At the GGA-PBEsol level, Sn_4 cluster on Ru(0001) fully covered with H occupying the fcc hollow sites (without surface reaction) (remark: the same calculation in r2SCAN+rVV10 missed its lab check; the heaped form may be barely stable, or a saddle) shows an E(heaped or upright) − E(flat-lying) of 1.96 eV.